Computed values

With r2SCAN+rVV10, we obtain for TiGeSe3 [Pnma, no. 62] an energy of formation of -0.87 eV per atom.
With r2SCAN+U, we obtain for CoCrO4 [I41md] an energy of formation of -1.48 eV per atom.
With r2SCAN+rVV10, we obtain for C6H7BrN2O3Pb [P21/c] an energy of formation of -0.47 eV per atom.
With r²SCAN, we obtain for Ni3AlGe [P-1, no. 2] an energy of formation of -0.34 eV per atom.
Calculations on Na4Au2BiP [Amm2, no. 38] with r²SCAN yield an energy of formation of -0.49 eV per atom.
With r²SCAN, we obtain for Y4AlSe3 [Pm-3m, no. 221] an energy of formation of -1.64 eV per atom.
Calculations on AgAu4Zn2 [I4/mmm, no. 139] with r²SCAN yield an energy of formation of -0.11 eV per atom.
With r2SCAN+U, we obtain for Cs4LiPu3O12 [I4/m] an energy of formation of -2.38 eV per atom.
Calculations on LaYNi4Ga2 [P-6m2] with r²SCAN yield an energy of formation of -0.52 eV per atom.
Calculations on C8H6CaO5 [P21/c, no. 14] with r2SCAN+rVV10 yield an energy of formation of -0.83 eV per atom.
With r²SCAN, we obtain for ScZr2Sb [Cmcm] an energy of formation of -0.63 eV per atom.
Calculations on Fr2HgF6 [Fm-3m, no. 225] with r²SCAN yield an energy of formation of -1.98 eV per atom.
With r²SCAN, we obtain for Ba9Mg4N [I4/m, no. 87] an energy of formation of -0.14 eV per atom.
Calculations on BaSc2O4 [Pnma, no. 62] with r²SCAN yield an energy of formation of -3.55 eV per atom.
Calculations on Au3Cd5 [I4/mcm, no. 140] with r²SCAN yield an energy of formation of -0.21 eV per atom.
With r²SCAN, we obtain for CrAu6Zn2 [P-1, no. 2] an energy of formation of -0.13 eV per atom.
Calculations on ScZrPdAu [Pmm2, no. 25] with r²SCAN yield an energy of formation of -0.72 eV per atom.
With r²SCAN, we obtain for Mg2Ir2Ge [P4/mbm, no. 127] an energy of formation of -0.44 eV per atom.
With r2SCAN+rVV10, we obtain for C17H11Cl2CuN3 [P-1, no. 2] an energy of formation of -0.07 eV per atom.
Calculations on Ba2ScPaO6 [Fm-3m, no. 225] with r²SCAN yield an energy of formation of -3.64 eV per atom.
With r²SCAN, we obtain for Ti2Fe2Co2InAl [P-4m2, no. 115] an energy of formation of -0.26 eV per atom.
With r2SCAN+rVV10, we obtain for C6H16N2O6 [P21, no. 4] an energy of formation of -0.60 eV per atom.
With r²SCAN, we obtain for MoRh2Ir [Ama2, no. 40] an energy of formation of -0.30 eV per atom.
With r²SCAN, we obtain for La2CrRh3As4 [P-4m2, no. 115] an energy of formation of -1.01 eV per atom.
Calculations on Sc4BiSbTe2 [P2/m, no. 10] with r2SCAN+rVV10 yield an energy of formation of -1.17 eV per atom.
Calculations on LaNiAl [C2/m, no. 12] with r²SCAN yield an energy of formation of -0.53 eV per atom.
Calculations on Ca2Cu4SnSb3 [P-4m2, no. 115] with r²SCAN yield an energy of formation of -0.43 eV per atom.
Calculations on Na3LaSc2Se6 [C2/m, no. 12] with r2SCAN+rVV10 yield an energy of formation of -1.88 eV per atom.
With r²SCAN, we obtain for Sr2LaOsO6 [P21/c, no. 14] an energy of formation of -2.65 eV per atom.
Calculations on AgHgPaBr6 [P-31c, no. 163] with r2SCAN+rVV10 yield an energy of formation of -1.08 eV per atom.
With r²SCAN, we obtain for Mn3GaC2 [P63/mmc, no. 194] an energy of formation of -0.09 eV per atom.
Calculations on Pd3PtGe [C2/m] with r²SCAN yield an energy of formation of -0.27 eV per atom.